Q: What does GGA-PBEsol give for a V(Zr)^× center (14-fold site) in Al2Zr5Sb [Fmmm] (32-atom simulation cell)?
A: The DOS near EF (about ±0.4 eV) is 1.021 states/eV per atom.

Task: estimate the r2SCAN meta-GGA result for a N(i)^× center in W6Ta5Hf [C2/m] (24-atom simulation cell).
Answer: DOS near EF (about ±0.4 eV) 0.682 states/eV per atom